First-principles data

epsilon-FeSi-type nickel monosilicide, ε_[111] = -1.2%, uniaxial | LDA | density of states N(E) averaged over approximately EF ± 0.2 eV: 0.328 states/eV per atom | total energy per atom referenced to zero strain: 1.081 meV atom⁻¹ | uniaxial normal stress (compression negative): -2.458 GPa
B11 AuTi (space group P4/nmm) | AM05 | density of states N(E) averaged over approximately EF ± 0.2 eV: 0.523 states/eV per atom | Fermi-surface average of vF: 3.964 10⁵ m/s
ScPdGa (space group Cmcm) | LDA | density of states N(E) averaged over approximately EF ± 0.2 eV: 0.432 states/eV per atom
PdV2N (space group R-3m) | LDA | density of states N(E) averaged over approximately EF ± 0.2 eV: 0.799 states/eV per atom | Fermi-surface average of vF: 3.515 10⁵ m/s
BaRh2Mg3 (space group P6/mmm) | r2SCAN+SOC | density of states N(E) averaged over approximately EF ± 0.2 eV: 0.404 states/eV per atom
Ti5Zn (space group P-6m2) | rVV10 | density of states N(E) averaged over approximately EF ± 0.2 eV: 1.016 states/eV per atom
Co2ZrP2 (space group I4/mmm) | SOGGA | density of states N(E) averaged over approximately EF ± 0.2 eV: 0.485 states/eV per atom | spin polarization P close to the Fermi level: 4.27 % | largest local magnetic moment (spin contribution): 0.468 μB
AlCuNi (space group Imm2) | LDA | density of states N(E) averaged over approximately EF ± 0.2 eV: 0.446 states/eV per atom | Fermi-surface average of vF: 6.374 10⁵ m/s
monoclinic tungsten diphosphide, +3% (100) biaxial strain, out-of-plane dimension fixed | r2SCAN+SOC | density of states N(E) averaged over approximately EF ± 0.2 eV: 0.285 states/eV per atom
LaRu2SiAs (space group I4mm), at 4 GPa | rev-vdW-DF2 | density of states N(E) averaged over approximately EF ± 0.2 eV: 0.425 states/eV per atom
CuAuZr2 (space group P4/mmm) | HISS (remark: doubtful) | density of states N(E) averaged over approximately EF ± 0.2 eV: 0.888 states/eV per atom
CaPdAg4 (space group F-43m), +1% biaxial strain in the (111) plane | r²SCAN | density of states N(E) averaged over approximately EF ± 0.2 eV: 0.265 states/eV per atom | total energy per atom referenced to zero strain: 1.585 meV atom⁻¹ | average of the two in-plane principal stresses (tension taken as positive): 1.308 GPa